r²SCAN+D3(BJ) predicts that C16H11ISe [P1] (remark: doubtful) has a directionally averaged hole effective mass (harmonic mean) of 2.761 m_e. DFT-r2SCAN gives Sc4SeO2 [R-3m] a formation enthalpy of -2.23 eV per atom. AM05 gives Ba₂Cd₄InSi₃ [P4̄m2, #115] (lattice parameters set to Ba₂Ag₄InSi₃ values) an electronic density of states near the Fermi level (within about 0.2 eV) of 0.299 states/eV per atom. DFT-PBEsol predicts that In₄AlN₄As [I4̄m2, #119] has a calculated energy band gap of 0.00 eV. DFT-r2SCAN predicts that Cd₃ZnS₂Te₂ [R3m, #160] has a Debye temperature (elastic) of 200.2 K. DFT-r2SCAN predicts that K₂AuCuSe₂ [C2/m, #12] (under biaxial strain of -1.5% in the (010) plane) has a calculated energy band gap of 1.56 eV. WC predicts that Sr₂SnGeP₄ [I4̄, #82] has a directionally averaged hole effective mass (harmonic mean) of 0.291 m_e. LAK gives CoBiS₃ [C2/m, #12] (remark: doubtful: it includes the strain energy of another functional's geometry) a formation enthalpy of -0.32 eV per atom. HSE03 gives Y5CoHg4 [P4/mmm] (at 1 GPa) an electronic density of states near the Fermi level (within about 0.2 eV) of 0.558 states/eV per atom, a spin polarization P close to the Fermi level of 0.31 % and a highest spin moment of any atom of 1.795 μB. DFT-PBEsol gives Ca₂MgSi₂Se₇ [P4̄2₁m, #113] a CBM effective mass of 0.32 m_e. DFT-r2SCAN predicts that SrTiN₂O₈ [C2/c, #15] (under biaxial strain of -1.2% in the (100) plane) (remark: doubtful) has a CBM effective mass of 3.01 m_e. SevenNet-0 (machine-learned potential) predicts that ZnIn₄P₄Se [R3m, #160] has an elastic stiffness c44 of 24.62 GPa, a Poisson's ratio (Voigt–Reuss–Hill average) of 0.287, a longitudinal wave speed cL in a polycrystal of 4.417 km/s, an isotropic aggregate VS of 2.413 km/s and a Debye temperature (elastic) of 270.4 K.